compound & system & method & remark & bond length from In to F [Å] & shortest bond length from In to water [Å] & longest bond length from In to water [Å] \\
\hline
[InF$_{2}$(H$_{2}$O)$_{4}$]⁺ in aqueous solution & octahedral, spin multiplicity 1 & B3LYP-D4/C-PCM with no outer waters & a structure keeps a stray imaginary mode & 2.032 & 2.250 & 2.256 \\